Simulation summary

| compound | system | method | remark | segregation energy from the same sort of site in bulk RuAl (negative if bound) (most stable site) [eV] |
|---|---|---|---|---|
| Ti substituting for Ru at the Σ3 (111)[1-10] symmetric tilt grain boundary in CsCl-type RuAl | 1.62 solute atoms per nm² | r2SCAN | not checked against measurements | -0.67 |